Computed values

Compound; System; Method; Remark; Result
a Zn vacancy near the interface of amorphous HfO2 on amorphous InGaZn4O7; 2.2 Å into the amorphous InGaZn4O7 from interface 1; HSE06; "one site in one model; the glass itself may hold the carrier; the defect moves or rebonds away from this site; includes a wider rearrangement of the stack; this method missed its lab check"; Fermi level above the amorphous InGaZn4O7 VBM at which charge states +1 and -2 have equal formation energy 1.49 eV
near-interfacial C_i defect in an a-Al2O3/a-InGaZn4O7 stack; 3.5 Å into the amorphous InGaZn4O7 from interface 2, bonded to 3 O at charge +4, bonded to 1 In + 2 O at charge +2; HISS; "one site in one model; one charge is only metastable; the glass itself may hold the carrier; includes a wider rearrangement of the stack; not converged with the cell's size; the same calculation in HSE06 missed its lab check"; Fermi level above the amorphous InGaZn4O7 VBM at which charge states +4 and +3 have equal formation energy 3.66 eV